First-principles data

Compound; Functional; Remark; Log10 of the desorption rate constant in s⁻¹ (200 °C); Log10 of the desorption rate constant in s⁻¹ (300 °C); Log10 of the desorption rate constant in s⁻¹ (400 °C)
CH₃NH₂ on the Mo/Si-terminated (110) surface of tetragonal MoSi₂; detailed balance with unit sticking on rev-vdW-DF2; this method missed its lab check on binding energies; 3.0; 5.3; 6.9
ring fragment cyclo[CH₂CH₂CH₂CH₂CH₂] adsorbed on the Al-terminated Al₃Ti(110) facet; detailed balance with unit sticking on r²SCAN+rVV10//rev-vdW-DF2; the same calculation in rev-vdW-DF2 missed its lab check on binding energies; 12.2; 12.7; 13.0
RhCl(CO)2 adsorbed on Rh(111); detailed balance with unit sticking on optB88-vdW//rev-vdW-DF2; the same calculation in rev-vdW-DF2 missed its lab check on binding energies; -18.9; -12.4; -8.0
CH₃CHO adsorbate on RuAl(100), Al-terminated; detailed balance with unit sticking on optB88-vdW//rev-vdW-DF2; the same calculation in rev-vdW-DF2 missed its lab check on binding energies; -1.1; 2.1; 4.3